Formula & Symmetry & System & Functional & Remark & Result \\
\hline
TmAsSe & No. 129 & - & r2SCAN+rVV10 & 4f moments left out & net moment 0.00 μB/atom \\
zirconium tantalum nitride (ZrTa$_{2}$N) & No. 129 & - & the Boltzmann equation for a metal (on r2SCAN's electron-phonon coupling, with PBEsol's spin-orbit correction) & - & mean free path of electrons at 300 K in r2SCAN, with any correction for spin-orbit coupling 3.6 nm; phonon-limited resistivity at 300 K in r2SCAN, with any correction for spin-orbit coupling 38.31 μΩ cm; resistivity at 300 K of a square wire 8 nm wide in r2SCAN, with any correction for spin-orbit coupling 47.7 μΩ cm; Drude lifetime of the electrons at 300 K in r2SCAN, with any correction for spin-orbit coupling 7.2 fs; ratio of the highest to the lowest resistivity by direction in r2SCAN, with any correction for spin-orbit coupling 1.53; phonon-limited resistivity at 300 K along the best direction in r2SCAN, with any correction for spin-orbit coupling 33.88 μΩ cm \\
yttrium molybdenum oxide (YMoO$_{3}$) & No. 62 & - & r2SCAN+U+rVV10 & - & net moment 0.00 μB/atom \\
calcite-type vanadium(III) borate & No. 167 & - & r2SCAN+U+rVV10 & - & share of the heat-carrying phonons' scattering that is by four-phonon collisions at 300 K by the Boltzmann equation in r2SCAN+U 3.2 %; free path beyond which half of the heat is carried at 300 K by the Boltzmann equation in r2SCAN+U 47.4 nm; share of the lattice thermal conductivity in r2SCAN+U with dispersion forces at 300 K that is left in grains of 50 nm 49.9 % \\
Cu2HgSiTe2Se2 & C2 & temperature: 500 & Boltzmann equation in r2SCAN+rVV10 & - & mean lattice thermal conductivity at 500 K by the Boltzmann equation in r2SCAN 0.87 W/(m K); lattice thermal conductivity in its worst direction at 500 K by the Boltzmann equation in r2SCAN 0.69 W/(m K); ratio of the best direction's lattice thermal conductivity to the worst's at 500 K by the Boltzmann equation in r2SCAN 1.41; mean width of the phonons, as a share of their frequency, at 500 K by the Boltzmann equation in r2SCAN 6.19 %; share of the lattice thermal conductivity that is tunnelling between modes at 500 K by the Boltzmann equation in r2SCAN 13.73 % \\
Sc5Rh & C2/m & - & Meep, on r2SCAN & - & contrast of the mask's dense lines 93.1 %; mask's difference in best focus between two pitches 12.3 nm \\
Ni$_{5}$ZrO$_{10}$B$_{2}$ & No. 26 & - & Meep, on r2SCAN+U with the gap of HSE06 & - & wire-grid extinction ratio at 248 nm 5.2 dB; wire-grid transmittance at 248 nm 82 % \\
RuBaTeO$_{6}$ & No. 149 & bands: r2scan & DFT-r2SCAN & - & width W of the frontier d bands 1.25 eV; strongest hopping in the frontier d bands 0.136 eV; spread of the frontier d orbitals' levels 0.37 eV \\